According to r2SCAN, CuBe2AlS4 (I-4) has a calculated energy gap of 2.7 eV.
At the r²SCAN+rVV10 level, barite-type RbClO4 (001) shows a semilocal ionization energy of 7.63 eV and an EA (semi-local DFT) of 0.96 eV.
At the r2SCAN level, rhombohedral Sn2Ti3O8 (#166) shows a K0 of 35 GPa.
At the r²SCAN+rVV10 level, Cs2YSb4O12F (R-3) shows a ΔHf of -2.1 eV atom⁻¹.
At the r2SCAN level, rhombohedral CdAgBr3 (10-14) (#148) (remark: perhaps lowered by a distortion) shows a surface energy γ of 0.1 J/m².
At the r2SCAN level, rhombohedral Ni9K2B6 (#167) shows a K0 of 146 GPa.
At the r2SCAN level, Nd3BeAlSe3S4 (P63mc) shows an electronic part of the relative permittivity at the r²SCAN level of 6.56.
According to HSE06, W6TeI10 (R32) has a calculated smallest direct gap of 2.35 eV.
According to r²SCAN+D4, rhombohedral Mo6HfS14Cl12 (#166) has an average volume per atom of 25 Å³/atom.
According to r²SCAN+rVV10, against HSE06's band edges, the hydrogen interstitial in orthorhombic MgSiP2 (#33) has a donor ionization energy of 0.98 eV, an EA − EV of 1.55 eV, a trap depth of the deepest defect level, relative to the nearest band edge of 0.98 eV and a formation energy of interstitial H⁺ with the Fermi level at the valence band maximum of 0.20 eV.
According to r2SCAN, tetragonal Ni15Ti4Si (#83) has a shear modulus G of 111 GPa and a Young's modulus of elasticity of 284 GPa.
According to the study of doping limits (r²SCAN+rVV10, against HSE06's band edges), orthorhombic MgLi5SbSe2 (#44) has a p-type doping limit above the VBM of 0.35 eV and a depth of the n-type pinning level below the bottom of the conduction band of 0.36 eV.
At the r2SCAN level, orthorhombic GaBiY2O7 (#74) shows a shear modulus G of 91 GPa and a Young's modulus of elasticity of 233 GPa.
According to r2SCAN, trigonal Zr5CsO2N4 (#164) has a ΔHf of -2.1 eV atom⁻¹.
At the r2SCAN level, triclinic BeZnMgTe3 (101) (#1) (remark: may be polar) shows a surface energy γ of 0.5 J/m².
At the r2SCAN level, cubic RuZr2Sb2 (#224) shows a D_calc of 7.39 g/cc, a decomposition energy (negative if stable) of 283 meV per atom, an atomization energy per atom of 5.03 eV atom⁻¹ and an electronic density of states at the Fermi level N(EF) of 0.74 per eV per atom.
According to r2SCAN, monoclinic ThY8C2N4F6 (#12) has an average volume per atom of 15 Å³/atom.
According to r²SCAN+rVV10, ullmannite-type IrSbS (110) has a surface energy γ of 1.9 J/m².
According to r2SCAN, orthorhombic ZnWB (010) (#63) (remark: on (010), next to W and Zn) has a kinetic barrier to dissociative adsorption of H2 gas with the r2SCAN meta-GGA of 1.11 eV, a r2SCAN saddle-point energy for H2 dissociation of 1.11 eV and a r2SCAN dissociative adsorption energy of H2 (adjacent fragments) of 0.21 eV.
At the r²SCAN+rVV10 level, cubic WBa3O6 (#225) shows a ΔHf of -2.9 eV atom⁻¹.
According to r2SCAN, the (001) surface of Y3Ni8Ge8 (I4/mmm) (no spin) has a surface energy γ of 0.8 J/m².
At the r2SCAN level, the (101) surface of CdZn(NH2)F3 (Pmn21) shows a surface energy γ of 0.3 J/m².
At the r²SCAN+rVV10 level, orthorhombic Sc2BaTe4 (#62) shows a magnetization M of 0.0 μ_B/atom.
According to r²SCAN+rVV10, rhombohedral Nb2Zr4Sc4KC9F2 (#166) has a K0 of 171 GPa.
At the RPBE level, the (111) surface of PrOs2B2 (Fddd) (remark: on (111), nearest to B and Os) shows an Ea(N2(g) dissociative adsorption, RPBE) of 0.38 eV, a dissociation barrier of adsorbed N2 (RPBE) of 1.43 eV, a RPBE transition-state energy for N2 dissociation of 0.38 eV and a DFT-RPBE energy of side-by-side N2 dissociation products of -0.89 eV.
At the r²SCANh level, triclinic V5Cr2Al5O18 (#2) shows an average volume per atom of 9 Å³/atom.
At the r2SCAN level, the (20-21) surface of SrPt3Al2 (P6/mmm) (another cut) shows a surface energy γ of 1.4 J/m².
According to r2SCAN, tetragonal PbAl2Pd2Ir (#139) has a K0 of 77 GPa.
At the r²SCAN+rVV10 level, Mn3SnBi (Pnma) shows a shear modulus G of 33 GPa and a Young's modulus of elasticity of 80 GPa.
According to r2SCAN, orthorhombic Ti2HfN3 (#71) has a magnetization M of 0.0 μ_B/atom.
At the HSE06 level, ZnAlVO5 (Pnnm) shows a calculated smallest direct gap of 3.68 eV.
At the r2SCAN level, hexagonal CuMgSm (21-30) (#189) shows a surface energy γ of 1.1 J/m².